Calculated properties

Calculations on the (100) surface of LaFe2AlO6 [Imm2] (8.4 Å film) with PBEsol+DMFT yield a largest lasting moment of a d shell in the paramagnet of 4.699 μB and a largest instantaneous moment of a d shell of 4.727 μB.